Simulation summary

PET-OMat-S (machine-learned potential) predicts that ZrV₂CN₂ in Imm2, #44 has a G_VRH of 130.5 GPa, an isotropic Young's modulus in the Voigt–Reuss–Hill (VRH) scheme of 333.8 GPa, a νH of 0.279, a vL (polycrystal) of 8.214 km/s, a transverse wave speed cT in a polycrystalline solid of 4.551 km/s and a ΘD (elastic) of 695.1 K. PET-MAD-S 1.6 (machine-learned potential) predicts that KRhTe₂ in R3̄m, #166 has a G_VRH of 22.11 GPa, an isotropic Young's modulus in the Voigt–Reuss–Hill (VRH) scheme of 56.17 GPa, a C11 of 89.15 GPa, a C12 of 25.35 GPa, a C13 of 24.71 GPa and a C33 of 51.16 GPa. DFT-PBEsol gives BaSeWO₆ in P3, #143 a G_VRH of 20.99 GPa, an isotropic Young's modulus in the Voigt–Reuss–Hill (VRH) scheme of 55.38 GPa, a C11 of 96.73 GPa, a C12 of 59.47 GPa and a C13 of 32.22 GPa. MACE-MPA-0 (machine-learned potential) gives PdPt₇Si₄ in I4̄2m, #121 a G_VRH of 48.88 GPa, an isotropic Young's modulus in the Voigt–Reuss–Hill (VRH) scheme of 134.8 GPa, a maximum zone-centre phonon frequency ω_max of the modelled cell of 374.0 1/cm, a νH of 0.378, a vL (polycrystal) of 4.219 km/s and a transverse wave speed cT in a polycrystalline solid of 1.866 km/s. DFT-PBEsol predicts that PbSn₅S₆ in C2/m, #12 has a G_VRH of 32.39 GPa, an isotropic Young's modulus in the Voigt–Reuss–Hill (VRH) scheme of 82.28 GPa, a νH of 0.270, a vL (polycrystal) of 4.235 km/s, a transverse wave speed cT in a polycrystalline solid of 2.377 km/s and a ΘD (elastic) of 273.1 K. PET-MAD-S 1.6 (machine-learned potential) predicts that Ga5AlP3As3 in P3m1 has a G_VRH of 44.52 GPa, an isotropic Young's modulus in the Voigt–Reuss–Hill (VRH) scheme of 110.4 GPa, a C11 of 137.8 GPa, a C12 of 41.52 GPa, a C13 of 32.60 GPa and a C33 of 147.7 GPa. PET-OMat-S (machine-learned potential) predicts that Lu4SnC2As in P-6m2 has a G_VRH of 52.07 GPa, an isotropic Young's modulus in the Voigt–Reuss–Hill (VRH) scheme of 130.3 GPa, a C11 of 156.6 GPa, a C12 of 57.52 GPa, a C13 of 46.63 GPa and a C33 of 172.2 GPa. HSEsol predicts that inverse Heusler Co₂NiGa (remark: doubtful: the cell is unstable against strain in DFT) has a G_VRH of 81.61 GPa, an isotropic Young's modulus in the Voigt–Reuss–Hill (VRH) scheme of 216.6 GPa, a C11 of 286.5 GPa, a C12 of 169.6 GPa, a C44 of 102.1 GPa and a νH of 0.327. PBE0 gives Ca₄AsSe₂Cl in I4/mmm, #139 a G_VRH of 30.59 GPa, an isotropic Young's modulus in the Voigt–Reuss–Hill (VRH) scheme of 74.62 GPa, a C11 of 107.8 GPa, a C12 of 19.74 GPa, a C13 of 19.15 GPa and a C33 of 73.65 GPa. DFT-r2SCAN predicts that TiWN₂ in Pmm2, #25 has a G_VRH of 259.2 GPa, an isotropic Young's modulus in the Voigt–Reuss–Hill (VRH) scheme of 622.9 GPa, a νH of 0.202, a vL (polycrystal) of 7.973 km/s, a transverse wave speed cT in a polycrystalline solid of 4.874 km/s and a ΘD (elastic) of 746.6 K. SG4 predicts that Pt4Se3S in I-42m has a G_VRH of 23.26 GPa, an isotropic Young's modulus in the Voigt–Reuss–Hill (VRH) scheme of 65.74 GPa, a maximum zone-centre phonon frequency ω_max of the modelled cell of 384.5 1/cm, a PtS–PtSe mixing energy (P42/mmc endmembers as reference) of 14.91 meV/atom and a νH of 0.413. PET-MAD-S 1.6 (machine-learned potential) gives YLu₅Ru₄In₂ in I4/mmm, #139 a G_VRH of 48.01 GPa, an isotropic Young's modulus in the Voigt–Reuss–Hill (VRH) scheme of 123.2 GPa, a maximum zone-centre phonon frequency ω_max of the modelled cell of 193.6 1/cm, an Y₃Ru₂In–Lu₃Ru₂In mixing energy (P4/mmm endmembers as reference) of 8.691 meV/atom, a νH of 0.283 and a vL (polycrystal) of 3.825 km/s. PET-OMAD-S (machine-learned potential) predicts that NbPt3 in P4/mmm has a G_VRH of 91.61 GPa, an isotropic Young's modulus in the Voigt–Reuss–Hill (VRH) scheme of 245.5 GPa, a C11 of 411.7 GPa, a C12 of 140.7 GPa, a C13 of 202.7 GPa and a C33 of 385.1 GPa. CHGNet 0.3.0 (machine-learned potential) gives BaSrW₂O₈ in I4̄, #82 a G_VRH of 17.02 GPa, an isotropic Young's modulus in the Voigt–Reuss–Hill (VRH) scheme of 46.22 GPa, a maximum zone-centre phonon frequency ω_max of the modelled cell of 862.3 1/cm, a BaWO₄–SrWO₄ mixing energy (I41/a endmembers as reference) of 6.673 meV/atom, a νH of 0.358 and a vL (polycrystal) of 3.556 km/s. PET-OMat-S (machine-learned potential) gives Mg₆CdZn in I4/mmm, #139 a G_VRH of 14.13 GPa, an isotropic Young's modulus in the Voigt–Reuss–Hill (VRH) scheme of 37.55 GPa, a C11 of 62.11 GPa, a C12 of 16.47 GPa, a C13 of 33.28 GPa and a C33 of 39.36 GPa. PET-OMat-S (machine-learned potential) predicts that Sc4InYN6 in C2/m has a G_VRH of 118.7 GPa, an isotropic Young's modulus in the Voigt–Reuss–Hill (VRH) scheme of 291.4 GPa, a νH of 0.228, a vL (polycrystal) of 8.007 km/s, a transverse wave speed cT in a polycrystalline solid of 4.756 km/s and a ΘD (elastic) of 678.7 K. MACE-MPA-0+D3(BJ) (machine-learned potential) gives K₂Ca₂BiAs in P4mm, #99 a G_VRH of 13.15 GPa, an isotropic Young's modulus in the Voigt–Reuss–Hill (VRH) scheme of 33.92 GPa, a C11 of 50.95 GPa, a C12 of 12.92 GPa, a C13 of 18.42 GPa and a C33 of 40.46 GPa. DFT-PBEsol gives In₃Ga₄SbAs₆ in Cm, #8 a G_VRH of 32.26 GPa, an isotropic Young's modulus in the Voigt–Reuss–Hill (VRH) scheme of 81.83 GPa, a νH of 0.268, an empirical Vickers hardness estimate of 4.872 GPa, a vL (polycrystal) of 4.299 km/s and a transverse wave speed cT in a polycrystalline solid of 2.419 km/s. DFT-PBEsol predicts that YGe₂TaO₈ in I4̄, #82 has a G_VRH of 83.64 GPa, an isotropic Young's modulus in the Voigt–Reuss–Hill (VRH) scheme of 221.9 GPa, a C11 of 387.1 GPa, a C12 of 170.6 GPa and a C13 of 134.2 GPa. DFT-r2SCAN predicts that chalcopyrite AgAlS₂ has a G_VRH of 20.51 GPa, an isotropic Young's modulus in the Voigt–Reuss–Hill (VRH) scheme of 56.11 GPa, a C11 of 92.67 GPa, a C12 of 61.59 GPa, a C13 of 61.84 GPa and a C33 of 83.80 GPa. PET-MAD-S 1.6 (machine-learned potential) gives Mg₃CuZn₂ in P4/mmm, #123 (remark: doubtful: it relaxed to a cell whose proportions differ from the given one's by over 8%) a G_VRH of 31.77 GPa, an isotropic Young's modulus in the Voigt–Reuss–Hill (VRH) scheme of 81.33 GPa, a C11 of 77.21 GPa, a C12 of 54.90 GPa, a C13 of 53.76 GPa and a C33 of 75.74 GPa. PET-MAD-S 1.6 (machine-learned potential) gives Sc₂SiO₅ in I4₁/amd, #141 a G_VRH of 92.53 GPa, an isotropic Young's modulus in the Voigt–Reuss–Hill (VRH) scheme of 235.7 GPa, a C11 of 350.1 GPa, a C12 of 123.5 GPa, a C13 of 110.2 GPa and a C33 of 218.2 GPa. PET-OMat-S (machine-learned potential) gives YZn₂Al in Amm2, #38 a G_VRH of 46.32 GPa, an isotropic Young's modulus in the Voigt–Reuss–Hill (VRH) scheme of 114.7 GPa, a νH of 0.238, a vL (polycrystal) of 4.976 km/s, a transverse wave speed cT in a polycrystalline solid of 2.919 km/s and a ΘD (elastic) of 362.1 K. DFT-PBEsol predicts that Ga₂Al₂N₃P in Cmm2, #35 has a G_VRH of 82.50 GPa, an isotropic Young's modulus in the Voigt–Reuss–Hill (VRH) scheme of 209.3 GPa, a νH of 0.268, an empirical Vickers hardness estimate of 12.46 GPa and a vL (polycrystal) of 7.816 km/s.